Computed values

α-alumina (No. 167), V$_\text{O}$-Zn$_\text{Al}$ pair, most stable configuration of each charge state by r²SCAN (remark: the supercell may bias an open shell's anisotropy; not checked against measurements) => slope of the formation energy with tensile biaxial strain in the (001) plane (charge 0) -84 meV/%, slope of the formation energy with tensile strain under uniaxial stress along [100] (charge 0, minimum over orientations) -63 meV/%, slope of the formation energy with tensile strain under uniaxial stress along [100] (charge 0, maximum over orientations) 10 meV/%